First-principles data

Within r2SCAN+rVV10, a top Sn atom (originally bonded to 6 F) carrying 3 NMe2 (the surface has 3 F fewer) on SnF4 surface with (001) orientation (surface area of 1.65 nm² per cell) (remark: a state may be metastable) is found to have an atomic charge of Sn from Bader analysis of 2.38 e, a combined Bader charge of the ligands of -0.92 e, a Δz of the Sn atom (positive outward) of 1.43 Å, a shortest Sn–surface bond length of 2.02 Å and a remaining back-bond count of the Sn atom to the surface of 3.